Simulation summary

crystal & space group & case & theory & computed band gap [eV] & experiment \\
\hline
La$_5$PSe$_4$(110) surface & I4/mmm & 9.0 Å thin film & DFT-HSE06 & 0.00 & - \\
Os$_2$NpSi$_2$(100) surface & I4/mmm & 4.1 Å thin film & DFT-PBEsol & 0.00 & - \\
ordered Hg$_{0.25}$Zn$_{0.75}$Te & Pmm2 & - & DSH & 1.70 & - \\
CrLiGe$_2$O$_6$ & C2/c & - & DFT-HSE06 & 4.58 & - \\
Zn$_2$IrSr(10$\bar{1}$0) surface & R$\bar{3}$m & 9.9 Å thin film & DFT-HSE06 & 0.00 & - \\
Ta3Nb2Se4 & Cm & - & DFT-PBEsol & 0.00 & - \\
NbSe$_2$Cl$_2$ & P$\bar{1}$ & 2D sheet, 1 ML & GW (G0W0@PBE) & 2.73 & - \\
ordered CsBaAs$_{0.5}$Sb$_{0.5}$ & P4mm & - & DFT-HSE06 & 1.44 & - \\
WRuO$_5$(110) surface & Pmma & 6.7 Å thin film & DFT-PBEsol & 0.00 & - \\
InGeS$_3$ & C2/m & 2D sheet, 1 ML & HISS & 2.10 & - \\
RuEu$_2$H$_6$(110) surface & Fm$\bar{3}$m & 7.8 Å thin film & DFT-HSE06 & 1.24 & - \\
Pt$_3$Hf$_2$Mg$_2$ & R$\bar{3}$m & - & DFT-HSE06 & 0.00 & - \\
Al$_8$CuRu$_3$ & Immm & - & DFT-HSE06 & 0.00 & - \\
Pt$_2$CoRh(11$\bar{2}$0) surface & R$\bar{3}$m & 6.7 Å thin film & HSEsol & 0.00 & - \\
Li$_2$O(001) surface & Pnma & 5.8 Å thin film & HSE12s & 3.76 & bulk Li2O (Fm-3m): band gap 8.0 eV (single crystal) \\
TiBa$_2$Se$_4$ & - & film, in (100) orientation,, with a thickness of about 7 Å, orientation given in the ordered crystal's own axes & HISS & 0.62 & - \\